gamma-TiCu (P4/nmm), (001) surface
functional: RPBE
adsorption energy of O by RPBE: -1.043 eV

Cu₂ScTe₃ (copper scandium telluride) (C2/m, No. 12)
functional: r²SCAN+rVV10
density: 6.22 g/cm³
energy above competing phases: 8 meV/atom
cohesive energy: 3.95 eV/atom
states at Fermi level: 0.38 per eV per atom

Ta₅Mo intermetallic (P4/mmm, No. 123)
functional: r²SCAN+rVV10
net magnetic moment: 0.00 μB per atom

Mn₅Co₆Ga intermetallic (Immm, No. 71), (100) surface
functional: r2SCAN meta-GGA
work function: 4.46 eV